Simulation summary

[HSE] m-hafnium(IV) oxide, scandium–hydrogen defect pair (Sc_Hf–Hᵢ), net magnetization 1 μB (q = +1), 0 μB (q = 0) (remark: the host also self-traps holes; from an extrapolated curve; such barriers missed their lab check, and real ones can be far lower): classical barrier to hole trapping by the defect in charge state 0, from configuration-coordinate curves = 0.12 eV, Marcus barrier for hole capture in charge state 0 = 0.14 eV
[r²SCAN] β-trisilicon tetranitride, substitutional rhodium on the silicon site, total spin moment of 3 μB in the -2 charge state and 2 μB in the -3 charge state, with a metastable structure in the -3 charge state (remark: a lower electronic state was found; one charge is never the lowest (negative U); one vibration describes it poorly; from an extrapolated curve; such barriers missed their lab check, and real ones can be far lower): classical barrier to hole trapping by the defect in charge state -3, from configuration-coordinate curves = 2.49 eV
[DD-r2SCAN] 4H-carborundum, fluorine–vacancy defect pair (F_C–V_Si), on the hexagonal site of Si and the quasi-cubic site of C, magnetic moment 1 μB at charge -2 and 0 μB at charge -3, metastable configuration at charge -3 (remark: such barriers missed their lab check, and real ones can be far lower): height of the crossing point above the initial-state minimum in the configuration coordinate diagram, electron capture at q = -2 = 0.00 eV, activation barrier for capture of an electron at charge -2, Marcus model = 0.00 eV